r²SCAN+rVV10 gives C7H6Cl2N2O (space group P21/c) a formation energy of -0.15 eV per atom.
DFT-r2SCAN gives Y10RuAg3 (space group P63/mmc) a formation energy of -0.24 eV per atom.